First-principles data

Q: What does PET-MAD-S 1.6 (machine-learned potential) give for NbW2Mo intermetallic in No. 6 ([100] axis strained uniaxially by +0.75%)?
A: The total energy per atom referenced to zero strain is 0.666 meV atom⁻¹ and the uniaxial normal stress (compression negative) is 1.715 GPa.

Q: What does GGA-PBEsol give for cuprite Cu2O ([001]–[110] shear strain: +6.75%)?
A: The total energy per atom referenced to zero strain is 0.519 meV atom⁻¹ and the τ is 0.249 GPa.

Q: What does GGA-PBE give for TiAl3C3 in P63/mmc (+1% biaxial strain in the (0001) plane)?
A: The total energy per atom referenced to zero strain is 3.041 meV atom⁻¹ and the average in-plane stress (tensile positive) is 4.307 GPa.

Q: What does GGA-PBEsol give for AlAs2In2Sb in No. 44 (-1.2% (010) biaxial strain)?
A: The total energy per atom referenced to zero strain is 2.951 meV atom⁻¹ and the average in-plane stress (tensile positive) is -1.294 GPa.

Q: What does GGA-PBEsol give for AlAs2Ga3PSb in No. 6 (+1.5% (001) biaxial strain)?
A: The total energy per atom referenced to zero strain is 4.494 meV atom⁻¹ and the average in-plane stress (tensile positive) is 2.111 GPa.

Task: estimate the PET-OMat-S (machine-learned potential) result for AlAsGaSb in No. 156 (+1.6% (0001) biaxial strain).
Answer: total energy per atom referenced to zero strain 5.132 meV atom⁻¹ and average in-plane stress (tensile positive) 1.873 GPa

Q: What does CHGNet 0.3.0 (machine-learned potential) give for a 2D sheet of NbS2Se2W (+1.5% in-plane biaxial strain)?
A: The total energy per atom referenced to zero strain is 3.454 meV atom⁻¹ and the average in-plane stress (tensile positive) is 1.133 N/m.

Q: What does SevenNet-0 (machine-learned potential) give for AsLiO3 in No. 167 (+1% (0001) biaxial strain)?
A: The total energy per atom referenced to zero strain is 1.086 meV atom⁻¹ and the average in-plane stress (tensile positive) is 1.420 GPa.

Q: What does GGA-PBEsol give for BaO6Sb2 in No. 162 (-1.2% (11-20) biaxial strain)?
A: The total energy per atom referenced to zero strain is 2.288 meV atom⁻¹ and the average in-plane stress (tensile positive) is -1.719 GPa.

Q: What does GFN1-xTB (tight binding) give for ScGa3O6 in Cm (+3% biaxial strain in the (001) plane, other dimensions held)?
A: The total energy per atom referenced to zero strain is 15.90 meV atom⁻¹ and the average in-plane stress (tensile positive) is 7.726 GPa.

Q: What does MACE-MPA-0 (machine-learned potential) give for the niobium molybdenum platinum silicide NbMoPt4Si6 in No. 6 (-1.5% [010] uniaxial strain, lateral dimensions fixed)?
A: The total energy per atom referenced to zero strain is 2.798 meV atom⁻¹ and the uniaxial normal stress (compression negative) is -4.060 GPa.

Q: What does PET-OMat-S (machine-learned potential) give for ordered SrS0.25Se0.75 in No. 166 ([11-20] axis strained uniaxially by -0.5%)?
A: The total energy per atom referenced to zero strain is 0.139 meV atom⁻¹ and the uniaxial normal stress (compression negative) is -0.304 GPa.

Q: What does GGA-PBEsol give for Ba3SrSi8 in R32 (-0.8% biaxial strain in the (11-20) plane)?
A: The total energy per atom referenced to zero strain is 1.323 meV atom⁻¹ and the average in-plane stress (tensile positive) is -1.067 GPa.

Task: estimate the SevenNet-0 (machine-learned potential) result for Hg4SSeTe2 in No. 39 (ε_biax = -2.25% in the (001) plane, all other strains zero).
Answer: total energy per atom referenced to zero strain 8.019 meV atom⁻¹ and average in-plane stress (tensile positive) -1.848 GPa

Task: estimate the LDA result for tetragonal BaTiO3 in P4mm (+0.8% biaxial strain in the (110) plane).
Answer: total energy per atom referenced to zero strain 1.577 meV atom⁻¹ and average in-plane stress (tensile positive) 2.498 GPa

Task: estimate the GGA-PBE result for Ba4HfZrTi2O12 in Amm2 (-1% biaxial strain in the (100) plane).
Answer: total energy per atom referenced to zero strain 2.381 meV atom⁻¹ and average in-plane stress (tensile positive) -2.745 GPa

Task: estimate the MACE-MPA-0 (machine-learned potential) result for the copper chromium sulfide CuCrS2 in No. 160 (ε_biax = +2% in the (0001) plane, all other strains zero).
Answer: total energy per atom referenced to zero strain 8.134 meV atom⁻¹ and average in-plane stress (tensile positive) 3.796 GPa

Task: estimate the PBE+D3(BJ) result for ordered MoS1.75Se0.25 in No. 8 (-1.6% (100) biaxial strain).
Answer: total energy per atom referenced to zero strain 8.313 meV atom⁻¹ and average in-plane stress (tensile positive) -4.622 GPa

Task: estimate the PET-OMat-S (machine-learned potential) result for the lanthanum iron aluminum oxide La3FeAl2O9 in No. 123 (+0.8% (001) biaxial strain).
Answer: total energy per atom referenced to zero strain 1.335 meV atom⁻¹ and average in-plane stress (tensile positive) 2.286 GPa

Q: What does PET-OMAD-S (machine-learned potential) give for the zirconium silver zinc carbide ZrAgZnC2 in No. 119 (ε_biax = -2.4% in the (001) plane, all other strains zero)?
A: The total energy per atom referenced to zero strain is 16.97 meV atom⁻¹ and the average in-plane stress (tensile positive) is -6.550 GPa.

Task: estimate the SevenNet-0 (machine-learned potential) result for ordered Ge0.75Si0.25 in No. 156 (-1.5% (0001) biaxial strain).
Answer: total energy per atom referenced to zero strain 3.183 meV atom⁻¹ and average in-plane stress (tensile positive) -1.527 GPa

Task: estimate the PET-MAD-S 1.6 (machine-learned potential) result for MgZn2O3 in Cmc21 (-3% biaxial strain in the (001) plane).
Answer: total energy per atom referenced to zero strain 15.00 meV atom⁻¹ and average in-plane stress (tensile positive) -6.970 GPa

Q: What does optB88-vdW give for Ge9SnSi2 in Cm (+4.5% uniaxial strain along [010], other dimensions held)?
A: The total energy per atom referenced to zero strain is 16.63 meV atom⁻¹ and the uniaxial normal stress (compression negative) is 4.563 GPa.

Task: estimate the GGA-PBEsol result for ordered In0.5Ga0.5As in No. 8 ([010] axis strained uniaxially by -0.8%).
Answer: total energy per atom referenced to zero strain 0.523 meV atom⁻¹ and uniaxial normal stress (compression negative) -0.713 GPa